Simulation summary

## Sn2GeSi in Pmm2, +3% biaxial strain in the (001) plane
PET-OMat-S (machine-learned potential) results
volume per atom: 29.7 Å3/atom

## cubic RePb<sub>2</sub>InO<sub>6</sub> in Fm-3m
SevenNet-l3i5 (machine-learned potential) results
elastic constant C<sub>11</sub>: 221.7 GPa
elastic constant C<sub>12</sub>: 92.43 GPa
elastic constant C<sub>44</sub>: -54.58 GPa

## orthorhombic bismuth selenochloride in Pnma, under an applied pressure of 4.5 GPa
DFT-PBE results
minimum optical phonon frequency ω<sub>min</sub> at the Γ point (imaginary modes negative): 30.08 cm^-1
mean electronic dielectric constant ε<sub>∞</sub>: 9.659
mean long-wavelength refractive index: 3.108

## tetragonal FeSc<sub>2</sub>Hf in P4/mmm
PET-OMat-S (machine-learned potential) results
bulk modulus: 82 GPa

## Mg5MnSe2Te4 in Cm
DFT-PBE results
magnetic moment: 0.42 μB per atom

## orthorhombic NiCoB<sub>2</sub> in Pmn2<sub>1</sub>
DFT-PBE results
DOS within ~0.2 eV of E<sub>F</sub>: 0.466 states/eV per atom

## FeSb9Tb5 in #85
DFT-PBE results
volume per atom: 27.1 Å3/atom

## rhombohedral MnLiF<sub>3</sub> in R-3
DFT-PBEsol results
maximum atom-resolved spin moment: 4.081 μ_B